HfNiPd [No. 107] / r²SCAN / volume per atom: 15 Å³ per atom
YNiPuO₆ [No. 163] / r²SCAN+U / volume per atom: 13 Å³ per atom
K₃BaCe₂O₆ [No. 12] / r²SCAN+U / volume per atom: 18 Å³ per atom
NiPt₃B₂ [No. 12] / r²SCAN / volume per atom: 12 Å³ per atom